{"compound": "zirconium disilicide", "space_group": "Cmcm", "system": "F bound to the Si vacancy, the lowest of the inequivalent Si sites, F next to 2 Zr and 3 Si, including the vacancy's formation, F taken from F2 gas, removed Si referred to the pure element", "method": "r²SCAN+rVV10 on rescaled r²SCAN geometries", "remark": "not checked against measurements", "solution energy (without zero-point energy) [eV]": -1.99, "solution energy (with zero-point energy from r2SCAN) [eV]": -1.97}
{"compound": "an extra Nb atom in amorphous Si3N4", "system": "charge +2, Fermi level at mid-gap, mean over cells' lowest sites", "method": "DD-PBE0 on r²SCAN geometries", "remark": "not checked against measurements; a learned potential made the glass; the guest binds to a flaw of the glass in some cells", "solution energy (against a free Nb atom) [eV]": -4.86}
{"compound": "Ta5N6", "space_group": "P63/mcm", "system": "silver-for-tantalum substitution (AgTa), the lowest of the inequivalent sites", "method": "optB86b-vdW on r²SCAN geometries", "remark": "not checked against measurements", "solution energy (against bulk Ag and bulk Ta) [eV]": 3.95}
{"compound": "Mo3Al", "space_group": "Pm-3n", "system": "cobalt-for-molybdenum substitution (CoMo)", "method": "r²SCAN", "remark": "not checked against measurements", "solution energy (against bulk Co and bulk Mo) [eV]": 1.24}
{"compound": "excess Sn atom in non-crystalline Ta3N5", "system": "charge +4, Fermi level at mid-gap, mean over cells' lowest sites", "method": "DD-PBE0 on r²SCAN geometries", "remark": "not checked against measurements; a learned potential made the glass", "solution energy (against a free Sn atom) [eV]": -4.35}
{"compound": "excess Ir atom in non-crystalline Si4O5N2", "system": "charge -1, Fermi level at mid-gap, mean over cells' lowest sites", "method": "PBEsol on r²SCAN geometries", "remark": "not checked against measurements; a learned potential made the glass", "solution energy (against bulk Ir) [eV]": 3.10, "solution energy (against a free Ir atom) [eV]": -5.28}
{"compound": "a-C:H (36% H) containing one added Ge atom", "system": "charge +1, Fermi level at mid-gap, mean over cells' lowest sites", "method": "r²SCAN", "remark": "not checked against measurements; the glass is a bond-switching model; charge or spin leaves the guest in some cells; the glass settled further in some cells", "solution energy (against bulk Ge) [eV]": 3.50, "solution energy (against a free Ge atom) [eV]": -0.38}
{"compound": "WC", "space_group": "P-6m2", "system": "He trapped at a vacancy of C, He next to 4 W and 1 C, including the vacancy's formation, He taken from He gas, removed C referred to the pure element", "method": "r²SCAN+rVV10 on rescaled r²SCAN geometries", "remark": "not checked against measurements", "solution energy (without zero-point energy) [eV]": 6.54, "solution energy (with zero-point energy from r2SCAN) [eV]": 6.63}
{"compound": "rhodium metal", "space_group": "Fm-3m", "system": "substitutional antimony (SbRh)", "method": "PBEsol on r²SCAN geometries", "remark": "not checked against measurements", "solution energy (against bulk Sb) [eV]": -0.46}
{"compound": "scandium trialuminide", "space_group": "Pm-3m", "system": "zirconium-for-scandium substitution (ZrSc), rich limits set by the pure elements or spontaneous vacancies, ignoring other compounds", "method": "r²SCAN", "remark": "not checked against measurements", "solution energy (Al-rich, Zr from bulk Zr) [eV]": -2.12, "solution energy (Sc-rich, Zr from bulk Zr) [eV]": -0.15}
{"compound": "Ta4N5", "space_group": "I4/m", "system": "Sb on N's site, the lowest of the inequivalent sites", "method": "optB86b-vdW on r²SCAN geometries", "remark": "not checked against measurements", "solution energy (against bulk Sb and N2) [eV]": 7.59}
{"compound": "excess Pd atom in non-crystalline NbN", "system": "relaxed from the largest voids, mean over sites", "method": "RPBE on r²SCAN geometries", "remark": "not checked against measurements; a learned potential made the glass; the glass settled further at some sites", "solution energy (against bulk Pd) [eV]": 0.70}
{"compound": "divanadium nitride", "space_group": "P-31m", "system": "gallium interstitial (Ga_{i})", "method": "optB86b-vdW on r²SCAN geometries", "remark": "not checked against measurements", "solution energy (against bulk Ga) [eV]": 4.88}
{"compound": "an extra Mn atom in hydrogenated amorphous silicon nitride (SiN:H) with 20% H", "system": "charge +2, Fermi level at mid-gap, mean over cells' lowest sites", "method": "DD-PBE0 on r²SCAN geometries", "remark": "not checked against measurements; the glass is a bond-switching model; the guest binds to a flaw of the glass in some cells", "solution energy (against a free Mn atom) [eV]": -1.53}
{"compound": "OsAl", "space_group": "Pm-3m", "system": "potassium-for-aluminum substitution (KAl)", "method": "RPBE on r²SCAN geometries", "remark": "not checked against measurements", "solution energy (against bulk K and bulk Al) [eV]": 8.57}
{"compound": "titanium monosilicide", "space_group": "Pnma", "system": "tantalum-for-titanium substitution (TaTi), rich limits set by the pure elements or spontaneous vacancies, ignoring other compounds", "method": "optB86b-vdW on r²SCAN geometries", "remark": "not checked against measurements", "solution energy (Ti-rich, Ta from bulk Ta) [eV]": 0.55, "solution energy (Si-rich, Ta from bulk Ta) [eV]": -1.00}